Calculations on YNiAs (space group P63mc) (on the lattice of YPdAs) with DFT (PBEsol) (remark: without LO-TO splitting) yield an ω_max(Γ) of 193 1/cm. Calculations on Ag5Ba2BiSSe5 (space group Cm, No. 8) with DFT (PBEsol) yield a min. optical phonon freq. at Γ (imag. as negative) of 19.88 1/cm. With DFT (PBEsol), we obtain for Cu (space group Fm-3m) (+1% uniaxial strain along [001]) a basal-plane ρλ of 6.530 10⁻¹⁶ Ω m², a ρ_0λ along c of 6.504 10⁻¹⁶ Ω m², an E(ε) − E(0) of 0.243 meV atom⁻¹ and a uniaxial stress (tension positive) of 0.810 GPa. Calculations on Zn3PCl3 (space group Pm) with hybrid DFT (HSE06) (remark: without LO-TO splitting) yield an ω_max(Γ) of 403 1/cm. With hybrid DFT (HSE06), we obtain for zinc-blende MgSe (space group F-43m) (+3% biaxial strain in the (001) plane, other dimensions held) a calculated direct band gap of 3.293 eV. Experimentally, unstrained MgSe (zinc blende, F-43m) has a band gap of 4.05 eV (300 K). With hybrid DFT (HSE06), we obtain for Ga2InP3 (space group Cmc2_1, No. 36) (+2.4% isotropic strain within the (100) plane) a calculated direct band gap of 1.679 eV. Calculations on Ir2PtZr (space group Cmmm, No. 65) with TPSS yield a density of electronic states g(E) within roughly 0.4 eV on either side of the Fermi level of 0.523 states/eV per atom. With DFT (PBEsol), we obtain for Ag2AuSn (space group I-4m2, No. 119) a ΔE_f of -0.07 eV atom⁻¹.